Formula  Space group  Method  Energy of mixing from CuAuInAlTe4 and AgAuInAlTe4 in the I-4 structure [meV/atom]
CuAgAu2In2Al2Te8  C2  LC-ωPBE  3.212